Calculated properties

Calculations on the (11$\bar{2}$0) surface of ordered In$_{0.5}$Al$_{0.5}$YN$_2$ (space group P3m1) (film thickness 7.2 Å) with HSE06@PBE yield an electron affinity χ of 2.32 eV.
With vdW-DF-cx, we obtain for the (11$\bar{2}$0) surface of wurtzite InP (film thickness 8.4 Å) an electron affinity χ of 3.77 eV. Measurements on InP (F-43m) find an electron affinity of 4.4 eV (approximate value).